PBEsol on HSE06 geometries run on 4H-SiC, carbon vacancy next to a substitutional phosphorus impurity at the silicon site (V(C)–P(Si)), 4H polytype, charge 0, spin 1/2, on the quasi-cubic site of C and the quasi-cubic site of Si, about Cs symmetry finished: net spin on all the C atoms = 0.31 electrons, net spin on all the P atoms = 0.03 electrons, net spin on all the Si atoms = 0.66 electrons